1. HfYSbO6 [P312]: PBEsol (remark: without LO-TO splitting) highest-frequency Γ mode without LO–TO splitting 656 1/cm
2. ZrTe2 [R-3m], +1.2% strain applied along the [11-20] axis: rVV10 (remark: without LO-TO splitting) highest-frequency Γ mode without LO–TO splitting 198 1/cm